First-principles data

## m-hafnium(IV) oxide, interstitial Mo atom, net magnetization 0 μB (q = +6), 1 μB (q = +5)
DD-r²SCAN results
remark: an unsure charge correction; the host itself traps this carrier about as well
(+6/+5) level relative to the valence band maximum: 0.60 eV
(+6/+5) level's depth below the conduction band minimum: 5.98 eV